RuCo4Ni2 in I4mm, (100) surface, 3.8 Å film by PBEsol+SOC → work function 4.53 eV
Al5 Co1 Cu3 Ni1 in P4mm, (110)-oriented surface, 8.2 Å thick film by HSE06 (remark: doubtful) → work function 4.71 eV